## Ca2SiS4 (Pnma), interstitial Si
r2SCAN with HSE06 band edges results
acceptor ionization energy (0/-): 2.85 eV
(0/-) thermodynamic transition level below the conduction band edge: 1.40 eV
(-/2-) thermodynamic transition level above the valence band edge: 3.60 eV
(-/2-) thermodynamic transition level below the conduction band edge: 0.65 eV

## barium magnesium niobate (Ba$_3$MgNb$_2$O$_9$) (P$\bar{3}$m1), Co substituting for Mg (CoMg)
HSE results
(3+/2+) thermodynamic transition level above the valence band edge: 0.42 eV
(3+/2+) thermodynamic transition level below the conduction band edge: 3.85 eV
(2+/+) thermodynamic transition level above the valence band edge: 0.58 eV
(2+/+) thermodynamic transition level below the conduction band edge: 3.70 eV
(+/0) thermodynamic transition level above the valence band edge: 1.48 eV
donor ionization energy (+/0): 2.80 eV

## polar orthorhombic hafnium oxide (Pca2$_1$), P in an interstitial position (P$_{\mathrm{i}}$)
r2SCAN with HSE06 band edges results
(5+/3+) thermodynamic transition level above the valence band edge: 2.31 eV
(5+/3+) thermodynamic transition level below the conduction band edge: 3.77 eV
(3+/+) thermodynamic transition level above the valence band edge: 3.44 eV
(3+/+) thermodynamic transition level below the conduction band edge: 2.65 eV
(+/-) thermodynamic transition level above the valence band edge: 3.72 eV
(+/-) thermodynamic transition level below the conduction band edge: 2.36 eV

## spinel magnesium scandium sulfide, S-site vacancy (VS)
HSE results
remark: further charges may be stable
(2+/0) thermodynamic transition level above the valence band edge: 2.34 eV
(2+/0) thermodynamic transition level below the conduction band edge: 0.29 eV

## M'-yttrium tantalate (P2/c), Ta interstitial (Ta$_{\mathrm{i}}$)
r2SCAN with HSE06 band edges results
(2+/+) thermodynamic transition level above the valence band edge: 3.58 eV
(2+/+) thermodynamic transition level below the conduction band edge: 2.09 eV
(+/0) thermodynamic transition level above the valence band edge: 4.44 eV
donor ionization energy (+/0): 1.24 eV
acceptor ionization energy (0/-): 4.73 eV
(0/-) thermodynamic transition level below the conduction band edge: 0.95 eV

## Mg$_3$TeSe$_2$ (Cc), Te-site vacancy (VTe)
HSE results
(2+/0) thermodynamic transition level above the valence band edge: 1.82 eV
(2+/0) thermodynamic transition level below the conduction band edge: 1.42 eV
acceptor ionization energy (0/-): 3.14 eV
(0/-) thermodynamic transition level below the conduction band edge: 0.11 eV

## hexagonal gallium nitride, complex of Li substituting for Ga and a N-site vacancy (LiGa–VN)
r²SCAN results
(+/-) thermodynamic transition level above the valence band edge: 0.69 eV

## cubic Sc2O3 (Ia-3), Mg on Sc's site next to a vacancy of O
r²SCAN results
(+/0) thermodynamic transition level above the valence band edge: 3.12 eV
acceptor ionization energy (0/-): 3.90 eV